Calculated properties

crystal & symmetry & system & theory & remark & result \\
\hline
CuCl(110) facet & - & reaction Cu(NH3)2* + Cl* → Cu vacancy + CuCl(NH3)2(g) at a top Cu atom (originally bonded to 3 Cl), 1.60 nm² supercell & HSE06-D3(BJ)//r2SCAN+rVV10 & not checked against measurements; a state is an ion pair, not a neutral adsorbed molecule; the whole slab distorted, so it may not be the real surface & etch product desorption energy 2.62 eV \\
diffusion of the pair of substitutional S and a vacancy on Al sites along the Σ3 (111)[1-10] symmetric tilt grain boundary in CsCl-type RuAl & - & - & RPBE & not checked against measurements; the defect's lowest form includes an antisite, and might come apart; not relaxed in its magnetic state & E_segr vs the same defect in bulk RuAl (<0 = bound) -1.55 eV \\
hydroxylated m-HfO2(-111) surface (OH coverage: 2.3 nm⁻² terminal, 2.3 nm⁻² bridging) & - & band of the bend of OH bonded to two Hf (the 2nd highest in wavenumber of 4 such; one mode per cell) at the reacting site after the step O-H* + SiCl4 → O-SiCl3* + HCl, 1.3 nm² surface cell & DFT-PBEsol & such values missed their lab check in r2SCAN+rVV10; the product may have lower forms & ω_harm 1020 cm⁻¹ \\
reaction CO* → C* + O* on Si-terminated NiSi2(111) precovered with 7.8 CO per nm² & - & supercell area of 1.15 nm² & r2SCAN+rVV10//rev-vdW-DF2 & the same calculation in rev-vdW-DF2 missed its lab check on clean surfaces' barriers; the layer has a lower arrangement that the search missed; the surface itself rearranges; the layer is metastable & apparent activation energy relative to the gas-phase reactant 1.00 eV; ETS(covered) − ETS(clean), both relative to the gas phase -0.44 eV \\
amorphous SiO2 surface carrying 4.1 × 10¹⁴ OH/cm² & - & band of the rock of CH3 bonded to N (mixed with the rock of CH3 bonded to C; the higher in wavenumber of 2 such; 2 modes per cell) at the reacting site before the step O-H* + (O)2Hf(NEtMe)2* → (O)3Hf(NEtMe)* + HNEtMe (earlier: Hf(NEtMe)4 binds at O-H and loses NEtMe as HNEtMe, then the grafted group loses NEtMe as HNEtMe to another O-H), 1.5 nm² surface cell & r2SCAN+rVV10 & such values missed their lab check in r2SCAN+rVV10; one small patch, and a learned potential made the glass & mean harmonic wavenumber weighted by IR intensity 1236 cm⁻¹ \\
orthorhombic NiAl3 & Pnma, No. 62 & one extra Al atom, Ni-site kick-out, with the displaced Ni kept in the cell & DFT-r2SCAN & - & point-defect relaxation volume from a 192-site supercell calculation 20.2 Å³; distance from the point-defect atom to the closest nickel atom 2.42 Å \\
[Cr(C6H5O2)(H2O)4]2+ cation in aqueous media & - & octahedral, quartet, ligand bound by 1 phenolic O and 1 phenolic OH, protonated at coordinated phenolic O; ligand, in any protonation state: catecholate & B3LYP-D4/C-PCM with no outer waters & - & largest harmonic wavenumber 3793 cm⁻¹ \\
W_Sc substitution at the Σ5 (310)[001] STGB in Cu3Au-type Al3Sc & - & segregant areal density 0.95 nm^-2 & LAK + Landauer transport & the same calculation in r2SCAN missed its lab check on pure metals' clean boundaries; may not be converged & solute-induced increase in specific grain boundary resistance 0.1 fΩ m²; resistance-area product 1.91 fΩ m²; mean electron reflectivity 52.4 %; specific Landauer conductance (per unit area) 0.2750 ×10¹⁵ S/m² \\
gaseous Ti(iPr)Cl3 & - & name: trichloro(isopropyl)titanium & binary-encounter-Bethe (BEB) theory on G0W0 levels//ωB97X-D3(BJ) & not checked against measurements & total ionization cross section at an incident electron energy of 10 eV 0.00760 Å²; total ionization cross section at an incident electron energy of 12 eV 0.272 Å²; total ionization cross section at an incident electron energy of 15 eV 2.89 Å²; total ionization cross section at an incident electron energy of 20 eV 8.31 Å²; total ionization cross section at an incident electron energy of 30 eV 15.6 Å²; total ionization cross section at an incident electron energy of 50 eV 21.4 Å² \\
an NbOI2-type monolayer of NbOF2 & - & in a form with no polar shift, on the polar form's lattice & r2SCAN+rVV10 & not checked against measurements & energy change on going from the polar form to this one 9.97 meV per 8-atom cell \\
c-Si (Fd-3m) at a substitutional V doping level of 3.9×10²⁰ cm⁻³ (atomic fraction 0.781%) & - & regularly spaced neutral dopants, constrained to the pristine r2SCAN cell, no SO coupling & LAK on r2SCAN geometries & not checked against measurements; its carriers are neither clearly free nor bound; the valence band edge is ill-defined & band center of the majority-spin V d impurity band in the conduction band relative to E_VBM 1.63 eV; lower edge of the majority-spin V d band in the conduction band relative to the VBM 1.35 eV; top of the V d level for majority spin inside the conduction band, VBM-referenced 2.07 eV; filling of the majority-spin V d level in the conduction band 0.0 %; share on V of the majority-spin V d level in the conduction band 42 % \\
beta-Ga2O3 & - & pair made of Si on the Ga site and Zn on the Ga site, charge +1, at a 4-fold site of Ga, C1 symmetry, local vibrational mode: the 3rd highest of 4, mainly a stretch of O-Si & DFT-r2SCAN & - & fraction of the mode's kinetic energy on one O atom 1.66 Å from the defect Si atom 0.52; fraction of the mode's kinetic energy localized on the defect's Si atom 0.28; fraction of the mode's kinetic energy on one O atom 1.62 Å from the defect Si atom 0.04; fraction of the mode's kinetic energy on one O atom 1.67 Å from the defect Si atom 0.03 \\
a-InZnO (In:Zn = 2:1) & - & O atom (bonded to 2 In and 1 Zn at 1.99 to 2.18 Å), no defects, quench #8 & r2SCAN with semicore states & such values missed their lab check; a learned potential made the glass & ¹⁷O NMR quadrupolar coupling parameter C_Q 3.05 MHz \\
GaN/Si3N4 heterostructure formed on the polar surfaces of GaN & - & N atom (bonded to 1 N at 1.61 Å and 3 Si at 1.74 to 1.99 Å; 1.6 Å from the defect's centre; 4.7 Å into the amorphous Si3N4 from the interface at the Ga face (0001) of GaN) at an N dangling bond (backed by two Si) (charge +1; 3.6 Å into the amorphous Si3N4 from the interface at the Ga face (0001) of GaN) in a stack & HSE06 ΔSCF & atoms' shifts narrowly missed their lab check; one small model of the interface; includes this model's interface dipole & N 1s core-level shift relative to the mean binding energy inside defect-free GaN 2.98 eV \\
atomic I adsorbed on Si-terminated MnP-type RhSi(011) (axes b < a < c) precovered with 12.6 Si per nm² & - & supercell area of 1.58 nm² & optB88-vdW//rev-vdW-DF2 & the same calculation in rev-vdW-DF2 missed its lab check on clean surfaces; the search may have missed a lower arrangement of the layer & adsorbate binding energy (negative = attractive) -2.56 eV; ΔE_ads relative to the clean surface (positive = weaker adsorption) -0.02 eV \\
bulk AlSb (F-43m) in which 3.12% of the aluminum sites are occupied by beryllium (impurity density 5.4×10²⁰ cm⁻³) & - & neutral dopants in a periodic supercell, lattice constants fixed at the undoped r2SCAN+rVV10 values, without SOC & HSE06 on r2SCAN geometries & this method missed its lab check & hole optical mass from rigid-band filling of the pure host to the same carrier concentration 0.413 m_e; unscreened Drude plasma frequency of the pure host with equivalent rigid-band hole doping 1.34 eV \\
O-precovered Rh(211) (7.5 O per nm²) with adsorbed Rh(CH2CHCH2)(CO)2 & - & supercell area of 1.07 nm² & optB88-vdW//rev-vdW-DF2 & the same calculation in rev-vdW-DF2 missed its lab check on clean surfaces; the layer rearranges into a higher form than its reference, and a lower one may exist; it binds differently on the clean surface & ΔE_ads relative to the clean surface (positive = weaker adsorption) 1.88 eV \\
reaction of the HF2⁻ anion with InF2(H2O)–OIn(OH)2(H2O) (model compound for In2O3) that cleaves the In–O linkage in water & - & explicit solvation by 3 further H2O, 1 mol dm⁻³ etchant, mechanism in which the metal first coordinates the new ligand & ωB97M-V/SMD//B3LYP-D4 & this method missed its lab check; in ωB97M-V/SMD it lies below a neighboring minimum, so is no barrier from that side; includes the metal's uptake of water; the metal may hold too few waters; forms with a further bridge, which can be much lower, were left out & Gibbs free energy of TS3 (2 H transfers) relative to the separated reactants at 25 °C -62.2 kJ mol⁻¹ \\
trigonal NbLiO3 & - & K on the Nb site, optimal growth conditions for doping, K at -2.87 eV and Nb at -7.72 eV on a chemical-potential scale where the pure elements are 0 & r2SCAN with HSE06 band edges & not converged with the cell's size; not checked against measurements & formation energy (charge +4, Fermi level at VBM) 0.91 eV; formation energy (charge +3, Fermi level at VBM) 2.79 eV; formation energy (charge +2, Fermi level at VBM) 3.74 eV; formation energy (charge +1, Fermi level at VBM) 5.63 eV; formation energy (charge 0, Fermi level at VBM) 7.13 eV; formation energy (charge -1, Fermi level at VBM) 9.27 eV \\
Mo occupying Si sites at the (131) twin plane in C54 TiSi2 & - & areal solute density 2.74 atoms/nm², lattice parameters ordered a < b < c & PBEsol + Landauer transport & the same calculation in r2SCAN missed its lab check on pure metals' clean boundaries; may not be converged & solute-induced increase in specific grain boundary resistance 0.38 fΩ m²; resistance-area product 2.30 fΩ m²; mean electron reflectivity 58.9 %; specific Landauer conductance (per unit area) 0.2561 ×10¹⁵ S/m² \\
non-crystalline InGaZnO4 carrying 6.9 OH per nm² of surface & - & Zn atom (bonded to 3 O of the surface) of the adsorbed product of the step O-H* + O-ZnEt* → (O)2Zn* + C2H6 (earlier: ZnEt2 binds at O-H and loses Et as C2H6), adsorbed at a surface density of 0.86 × 10¹⁴ per cm² & r2SCAN ΔSCF on r2SCAN+rVV10 geometries & not checked against measurements; one small patch, and a learned potential made the glass; the surface is metastable, as it has a lower form; the product may have lower forms & Zn 2p3/2 BE shift referenced to Zn bonded to 2 C in the free diethylzinc molecule -1.16 eV; initial-state part of the Zn 2p3/2 shift (relative to Zn bonded to 2 C in gaseous ZnEt2) -0.48 eV; final-state (screening) part of the Zn 2p3/2 shift (relative to Zn bonded to 2 C in gaseous ZnEt2) -0.68 eV \\
fluorinated ZnO(10-10) (wurtzite) with F at 11.9 per nm² & - & C atom (bonded to 2 C and N) of intact adsorbed aniline, adsorbed at a surface density of 0.75 × 10¹⁴ per cm² & HSE06 ΔSCF on r2SCAN+rVV10 geometries & not checked against measurements; the surface is metastable, as it has a lower form; a bond of the surface opens & C 1s BE shift from C bonded to N and 2 C in aniline vapor 0.96 eV \\
pristine GaAs(110) & - & C atom (bonded to H, O and 2 C) of intact adsorbed AlMe2(OiPr), adsorbed at a surface density of 0.74 × 10¹⁴ per cm² & r2SCAN+rVV10 & - & bonded C–H distance 1.09 Å; bonded C–O distance 1.48 Å; smallest bonded C–C distance 1.51 Å; longest C–C bond length 1.52 Å; height z (z = 0 at the top heavy atom of the adsorbate-free surface) 2.5 Å \\
4H-SiC & P63mc & F on C's site next to interstitial F, on the quasi-cubic site of C, net spin 0 μB at charge +2 and 1 μB at charge +1 & DD-r2SCAN & such values missed their lab check & spectral width of the emission at T = 0 K (e⁻ capture, initial q = +2) 0.28 eV; PL FWHM (0 K, hole capture, initial charge +1) 0.29 eV \\
rutile GeO2 & P42/mnm, No. 136 & Pd on the Ge site, total spin moment of 0 μB in the 0 charge state and 1 μB in the -1 charge state & DD-r2SCAN & from an extrapolated curve; such barriers missed their lab check, and real ones can be far lower & classical activation energy for electron capture at charge 0, from the CC diagram 0.06 eV \\
TiO2(101) (anatase, clean surface) & - & etch step F2(g) → F (on 1 O) + F (on 1 Ti) (F2 breaking its F-F bond), cell area 1.16 nm² & transition-state theory on rev-vdW-DF2//r2SCAN+rVV10 & not checked against measurements & log10(r/s⁻¹) for barrier crossing per vacant site from the gas at 1 Torr and 250 °C 4.7; log10(r/s⁻¹) for barrier crossing per vacant site from the gas at 1 Torr and 600 °C 4.1 \\
Y-doped (10-11)[1-210] symmetric tilt GB in hcp Ru & - & Ru substitutional site, 2.3 Å off the boundary plane, 1 solute/0.66 nm² & DFT-r2SCAN & this method missed its lab check & E_seg vs. substitutional solute in bulk Ru (E_seg < 0: segregation favored) -0.44 eV \\
a-GaZnO (Ga:Zn = 1:1) & - & O atom (bonded to 1 Ga and 2 Zn; 3.36 Å from the defect) at an O vacancy holding two H (charge 0; as two H on metals; the missing O was bonded to 2 Ga and 1 Zn; nearest metals Ga at 1.7 Å, Ga at 2.9 Å, Ga at 3.1 Å, Zn at 3.6 Å and Ga at 3.7 Å) & LAK on r2SCAN geometries & such values missed their lab check; a learned potential made the glass; includes a lasting rearrangement of the glass & ¹⁷O NMR quadrupolar coupling parameter C_Q 4.76 MHz \\
a-InGaO (In:Ga = 1:2) & - & O atom (bonded to 1 In and 2 Ga; 2.48 Å from the defect) at interstitial H (charge -1; as H on metal; nearest metals Ga at 1.6 Å, Ga at 1.8 Å, Ga at 2.9 Å, Ga at 3.1 Å and In at 3.2 Å) & LAK on r2SCAN geometries & such values missed their lab check; a learned potential made the glass; usually not the lowest form at this charge; includes a lasting rearrangement of the glass & ¹⁷O NMR quadrupolar coupling parameter C_Q 4.69 MHz \\
one adsorbed Si atom on the bare (110) surface of NiAl & - & - & transition-state theory on RPBE with r2SCAN+rVV10's prefactor & the same calculation in r2SCAN+rVV10 missed its lab check on barriers & hopping rate per path in the easiest direction at 25 °C 93000 s⁻¹; hopping rate per path in the easiest direction at 100 °C 3.6e+06 s⁻¹; hopping rate per path in the easiest direction at 250 °C 2.3e+08 s⁻¹; hopping rate per path in the easiest direction at 400 °C 2.3e+09 s⁻¹ \\
rhombohedral LaAlO3 & R-3c & Bi on Al's site, net spin 1 μB at charge +1 and 0 μB at charge 0 & HISS & one charge is never the lowest (negative U); this method missed its lab check & (+/0) charge transition level above the VBM 3.43 eV; donor ionization energy (+/0) 2.73 eV \\
cubic AlSb & F-43m, No. 216 & Re on the Al site & DFT-HSE06 & - & E_ZPL (hole capture, initial charge -1) 1.39 eV; structural relaxation energy after a defect of charge -1 captures a hole 0.19 eV; mean phonon energy ħω for hole capture at q = -1 23 meV; S (Huang–Rhys, lower bound) for h⁺ capture at q = -1 8.2; classical barrier for nonradiative hole capture in charge state -1 1.87 eV; free-to-bound emission peak (radiative hole capture, initial q = -1) 1.20 eV \\